First-principles data

[DFT (PBE)] Sn₂STe (0 1 0) surface (No. 8), 4.3 Å thick: electron affinity = 3.6 eV
[HSE06 hybrid DFT] zinc-blende BP (F-43m), (110) surface, 4.8 Å film (remark: doubtful: the step to a band edge, which was taken from another method's bands, may not hold here): electron affinity = 5.9 eV